With DD-r2SCAN, we obtain for a sulfur–vacancy defect pair (S(O)–V(O)) in monoclinic hafnium(IV) oxide (lowest-energy configuration for each charge state) (remark: the supercell may bias an open shell's anisotropy; not checked against measurements) a lowest principal value of the elastic dipole (positive if it expands the crystal) (charge +1, Fermi level at the valence band top) of -3.2 eV, a middle principal value of the elastic dipole (positive if it expands the crystal) (charge +1, Fermi level at the valence band top) of 7.7 eV and a highest principal value of the elastic dipole (positive if it expands the crystal) (charge +1, Fermi level at the valence band top) of 13.2 eV.